Simulation summary

[rev-vdW-DF2] dried amorphous SiO2, with strained, exposed Si and 1.4 free OH per nm², band of the rock of CH3 bonded to Si (the 3rd highest in wavenumber of 3 such; one mode per cell) at the reacting site after the step O-H* + SiMe3(NMe2) → O-SiMe3* + HNMe2, 1.5 nm² cell (remark: not checked against measurements; one small patch, and a learned potential made the glass; the product may have lower forms): infrared intensity per cell for polarization perpendicular to the surface = 0.5 km/mol